{"formula": "BuSH adsorbed on bare Cu(111)", "case": "adsorbed as the whole molecule, 1.14 per square nanometre", "xc": "r2SCAN+rVV10", "length of the shortest adsorbate-to-surface S-Cu bond [angstrom]": 2.33, "largest change in sulfur-carbon bond length on adsorption [angstrom]": 0.018}